Hg$_5$SeTe$_4$ (I$\bar{4}$m2); DFT (PBEsol); ΔH$_f$ -0.1 eV per atom
BaIrPtSe6 (P312); hybrid DFT (HSE06) (remark: doubtful: it includes the strain energy of another functional's geometry); ΔH$_f$ -0.5 eV per atom
WSn3S4Se4 (Pm); r²SCAN+rVV10; ΔH$_f$ -0.5 eV per atom
Cu$_2$SO$_3$ (P2$_1$/c); SevenNet-0 (machine-learned potential); ΔH$_f$ -0.7 eV per atom
PbCd$_4$S$_3$Se$_2$ (I4mm); PET-OMAD-S (machine-learned potential); ΔH$_f$ -0.5 eV per atom
Ru2Sb3 (R-3c); DFT (PBEsol); ΔH$_f$ -0.1 eV per atom
MoCoGaC (P-3m1); PET-OMat-S (machine-learned potential); ΔH$_f$ -0.1 eV per atom
TiNb$_5$Si$_3$ (R3); DFT (r2SCAN); ΔH$_f$ -0.1 eV per atom
ZrFe$_6$Ge$_4$Si$_2$ (P6/mmm); DFT (PBEsol) (remark: doubtful); ΔH$_f$ -0.5 eV per atom
IrPt$_3$Cu$_2$Al$_3$ (Pmm2); DFT (r2SCAN); ΔH$_f$ -0.3 eV per atom
W$_2$TiSe$_6$ (P$\bar{6}$m2); r²SCAN+rVV10; ΔH$_f$ -0.8 eV per atom
ZnPbO$_3$ (R32); rMS-RPBEl; ΔH$_f$ -0.8 eV per atom
Sn2Sc2Te5 (P-3m1); DFT (LDA) (remark: doubtful: it includes the strain energy of another functional's geometry); ΔH$_f$ -0.7 eV per atom
Cd$_5$Zn$_2$STe$_6$ (Cm); DFT (r2SCAN); ΔH$_f$ -0.6 eV per atom
ScTa$_2$Ga$_4$ (I4/mmm); DFT (r2SCAN); ΔH$_f$ -0.4 eV per atom
GeSnO2Br2 (P4mm); rev-vdW-DF2; ΔH$_f$ -1.1 eV per atom
Mn$_2$PtNi$_6$ (C2/m); SevenNet-0 (machine-learned potential); ΔH$_f$ -0.1 eV per atom
CuPAsN (I2$_1$2$_1$2$_1$); BEEF-vdW (remark: doubtful: it includes the strain energy of another functional's geometry); ΔH$_f$ 0.2 eV per atom
HgIn$_4$P$_4$Te (R3m); DFT (PBEsol); ΔH$_f$ -0.2 eV per atom
RbAgC$_2$ (P4$_2$/mmc); PET-MAD-S 1.6 (machine-learned potential); ΔH$_f$ 0.3 eV per atom
FrK2Au3Sb2 (R-3m); DFT (r2SCAN); ΔH$_f$ -0.6 eV per atom
FePtSi (P6$_3$/mmc); DFT (r2SCAN); ΔH$_f$ -0.4 eV per atom
AuIn$_3$As$_2$Se$_2$ (P$\bar{4}$m2); SG4; ΔH$_f$ -0.2 eV per atom
TaRhAuZn (I$\bar{4}$m2); DFT (LDA) (remark: doubtful: it includes the strain energy of another functional's geometry); ΔH$_f$ -0.2 eV per atom